Calculated properties

When a (100) slab of tetragonal Co₄NiPt₄ (I4/mmm, No. 139) (film 7.9 angstroms in thickness) is calculated with GAM, the density of electronic states g(E) within roughly 0.2 eV on either side of the Fermi level is 1.183 states/eV per atom, the spin polarization P close to the Fermi level is -77.33 % and the maximum local spin moment is 2.091 μB.